Calculated properties

1. CaNi₄In (F4̄3m), element: H: r2SCAN average binding energy Eb of H in the voids of the host lattice 0.46 eV/atom, volume increase of the H-filled structure relative to the unfilled host 5.5 %, hydrogen atoms accommodated per host formula unit 1, energy above competing phases after full H insertion 57 meV atom⁻¹, volume increment on hydrogen uptake, ΔV/N_H 4.7 Å^3
2. Li₂Cu₃Al (P3̄m1), element: H: r2SCAN average binding energy Eb of H in the voids of the host lattice 0.34 eV/atom, volume increase of the H-filled structure relative to the unfilled host 13.2 %, hydrogen atoms accommodated per host formula unit 2, energy above competing phases after full H insertion 164 meV atom⁻¹
3. wolframite-type NiWO₄, element: H: r²SCAN+U average binding energy Eb of H in the voids of the host lattice -0.13 eV/atom, volume increase of the H-filled structure relative to the unfilled host 5.2 %, hydrogen atoms accommodated per host formula unit 1
4. MnNi₄Pt (Amm2), element: H: r2SCAN average binding energy Eb of H in the voids of the host lattice -0.06 eV/atom, volume increase of the H-filled structure relative to the unfilled host 2.8 %, hydrogen atoms accommodated per host formula unit 1, energy above competing phases after full H insertion 53 meV atom⁻¹, magnitude of ΔV per incorporated H atom 2.0 Å^3
5. Sr₂Pt₂In (Immm), element: H: r2SCAN average binding energy Eb of H in the voids of the host lattice 0.48 eV/atom, volume increase of the H-filled structure relative to the unfilled host 14.7 %, energy above competing phases after full H insertion 23 meV atom⁻¹, volume increment on hydrogen uptake, ΔV/N_H 4.6 Å^3, avg. E_bind of H inserted into the host 0.48 eV
6. VSbO5 (Cc), element: H: r²SCAN+U average binding energy Eb of H in the voids of the host lattice 1.30 eV/atom, volume increase of the H-filled structure relative to the unfilled host 3.1 %, hydrogen atoms accommodated per host formula unit 1, energy above competing phases after full H insertion 11 meV atom⁻¹, avg. E_bind of H inserted into the host 1.30 eV
7. U3Rh2PtZn3 (P-62m), element: H: r2SCAN average binding energy Eb of H in the voids of the host lattice 0.08 eV/atom, volume increase of the H-filled structure relative to the unfilled host 5.6 %, hydrogen atoms accommodated per host formula unit 2, energy above competing phases after full H insertion 92 meV atom⁻¹, volume increment on hydrogen uptake, ΔV/N_H 4.8 Å^3
8. LaPdIn (P6̄2m), element: H: r2SCAN average binding energy Eb of H in the voids of the host lattice 0.40 eV/atom, volume increase of the H-filled structure relative to the unfilled host 3.8 %, energy above competing phases after full H insertion -4 meV atom⁻¹, magnitude of ΔV per incorporated H atom 4.1 Å^3, avg. E_bind of H inserted into the host 0.40 eV
9. Y₂InGa₂ (P4/mbm), element: H: r2SCAN average binding energy Eb of H in the voids of the host lattice 0.16 eV/atom, volume increase of the H-filled structure relative to the unfilled host 0.7 %, hydrogen atoms accommodated per host formula unit 0.5, energy above competing phases after full H insertion 34 meV atom⁻¹, magnitude of ΔV per incorporated H atom 1.5 Å^3
10. Er₂RhIr (P4/mmm), element: H: r2SCAN (remark: 4f levels left out) average binding energy Eb of H in the voids of the host lattice 0.38 eV/atom, volume increase of the H-filled structure relative to the unfilled host 4.5 %, hydrogen atoms accommodated per host formula unit 1, energy above competing phases after full H insertion 39 meV atom⁻¹, volume increment on hydrogen uptake, ΔV/N_H 3.4 Å^3
11. LuRu (Pm-3m): r2SCAN average binding energy Eb of H in the voids of the host lattice 0.47 eV/atom, volume increase of the H-filled structure relative to the unfilled host 27.5 %, energy above competing phases after full H insertion 89 meV atom⁻¹, avg. E_bind of H inserted into the host 0.47 eV, volume increment on hydrogen uptake, ΔV/N_H 3.3 Å^3
12. Ni₆Be₃Si₂ (R3̄m), element: H: r2SCAN average binding energy Eb of H in the voids of the host lattice -0.53 eV/atom, volume increase of the H-filled structure relative to the unfilled host 5.0 %, hydrogen atoms accommodated per host formula unit 1.5
13. LaRhN (P4/mmm), element: H: r2SCAN average binding energy Eb of H in the voids of the host lattice 0.41 eV/atom, volume increase of the H-filled structure relative to the unfilled host 3.5 %, hydrogen atoms accommodated per host formula unit 2, energy above competing phases after full H insertion -44 meV atom⁻¹, volume increment on hydrogen uptake, ΔV/N_H 1.0 Å^3
14. CaCuAl₂ (Cmcm), element: H: r2SCAN average binding energy Eb of H in the voids of the host lattice 0.19 eV/atom, volume increase of the H-filled structure relative to the unfilled host 0.8 %, hydrogen atoms accommodated per host formula unit 0.5, energy above competing phases after full H insertion 53 meV atom⁻¹, magnitude of ΔV per incorporated H atom 1.3 Å^3
15. C15 LaRh₂, element: H: r2SCAN average binding energy Eb of H in the voids of the host lattice 0.23 eV/atom, volume increase of the H-filled structure relative to the unfilled host 23.2 %, hydrogen atoms accommodated per host formula unit 3, energy above competing phases after full H insertion 67 meV atom⁻¹, volume increment on hydrogen uptake, ΔV/N_H 4.3 Å^3
16. La₂Cu₂In (P4/mbm), element: H: r2SCAN average binding energy Eb of H in the voids of the host lattice 0.61 eV/atom, volume increase of the H-filled structure relative to the unfilled host 4.6 %, hydrogen atoms accommodated per host formula unit 2, energy above competing phases after full H insertion 82 meV atom⁻¹, magnitude of ΔV per incorporated H atom 2.8 Å^3